Computed values

With r²SCAN, we obtain for trigonal Sc7Ta8N16 (space group P-3m1) a crystallographic density D_x of 9.68 g cm⁻³, a ΔE vs. competing phases of 36 meV per atom, an E_coh per atom of 7.20 eV per atom and a density of states at the Fermi level of 0.23 per eV per atom.
With GGA-PBEsol, we obtain for Hf2SnN MAX phase (space group P63/mmc) a crystallographic density D_x of 12.48 g cm⁻³, a ΔE vs. competing phases of 26 meV per atom and a density of states at the Fermi level of 0.37 per eV per atom.
With r²SCAN, we obtain for trigonal Li2Sc2Zr5N8 (space group P3m1) a crystallographic density D_x of 5.79 g cm⁻³, a ΔE vs. competing phases of 31 meV per atom, an E_coh per atom of 6.39 eV per atom and a density of states at the Fermi level of 0.18 per eV per atom.
Calculations on hexagonal Hf3Sn (space group P6_3/mmc) with GGA-PBEsol yield a crystallographic density D_x of 12.98 g cm⁻³, a ΔE vs. competing phases of 12 meV per atom and a density of states at the Fermi level of 0.70 per eV per atom.
Calculations on Rb3Ba5TiNb3O15(O2) (space group P1) with r²SCAN yield a crystallographic density D_x of 4.84 g cm⁻³, a ΔE vs. competing phases of 27 meV per atom and an E_coh per atom of 5.78 eV per atom.
Calculations on monoclinic Mg15OsBr6Cl26 (space group C2/m) with r2SCAN+rVV10 yield a crystallographic density D_x of 2.97 g cm⁻³, a ΔE vs. competing phases of 36 meV per atom and an E_coh per atom of 3.63 eV per atom.
With r²SCAN, we obtain for orthorhombic Na2Mg5B4N8 (space group C222) a crystallographic density D_x of 1.88 g cm⁻³, a ΔE vs. competing phases of 38 meV per atom and an E_coh per atom of 4.87 eV per atom.
Calculations on triclinic Ti8Ge16O47Se (space group P1) with HSE yield a crystallographic density D_x of 4.19 g cm⁻³.
Calculations on tetragonal Pt4Au3In (space group P4/mmm) with r²SCAN yield a crystallographic density D_x of 18.61 g cm⁻³, a ΔE vs. competing phases of 70 meV per atom, an E_coh per atom of 4.57 eV per atom and a density of states at the Fermi level of 0.43 per eV per atom.
With r²SCAN, we obtain for kyanite (Al2SiO5) a crystallographic density D_x of 3.67 g cm⁻³, a ΔE vs. competing phases of -6 meV per atom and an E_coh per atom of 6.46 eV per atom. Experiment gives Al2SiO5 (P-1) a density of 3.6 g/cm³ (kyanite).
With r²SCAN, we obtain for orthorhombic TaIrGe (space group Pnma) a crystallographic density D_x of 15.98 g cm⁻³, an E_coh per atom of 6.82 eV per atom and a density of states at the Fermi level of 0.18 per eV per atom.
Calculations on tetragonal In2S3 (space group I4_1/amd) with r²SCAN yield a crystallographic density D_x of 4.50 g cm⁻³, a ΔE vs. competing phases of -36 meV per atom and an E_coh per atom of 3.50 eV per atom. Experiment gives In2S3 (I41/amd) a density of 4.613 g/cm³ (β, single crystal) and a cohesive energy of 3.45 eV per atom (heats of formation).
Calculations on monoclinic NaV4S8 (space group Cm) with r²SCAN yield a crystallographic density D_x of 2.96 g cm⁻³, a ΔE vs. competing phases of 10 meV per atom, an E_coh per atom of 4.47 eV per atom and a density of states at the Fermi level of 0.20 per eV per atom.
With r²SCAN, we obtain for NaYSiO4 (space group Pnma) a crystallographic density D_x of 3.69 g cm⁻³, a ΔE vs. competing phases of -30 meV per atom and an E_coh per atom of 6.25 eV per atom.
With r²SCAN, we obtain for Ba2SrBi6Ta6O27 (space group Immm) a crystallographic density D_x of 9.08 g cm⁻³, a ΔE vs. competing phases of 19 meV per atom and an E_coh per atom of 5.99 eV per atom.
Calculations on cubic TiTaVO7 (space group P2_13) with r²SCAN yield a crystallographic density D_x of 3.86 g cm⁻³, a ΔE vs. competing phases of 42 meV per atom and an E_coh per atom of 6.66 eV per atom.